Within r2SCAN+rVV10, rock-salt GaN co-doped with 2.08 at.% Li and 4.17 at.% Hf (cation basis) (stress-free, Ga45Hf2LiN48 SQS supercell, one configuration) is found to have an average Bader charge of Ga of 1.75 e, an average Bader charge of Li of 0.89 e, an average Bader charge of Hf of 2.45 e and an average Bader charge of N of -1.76 e.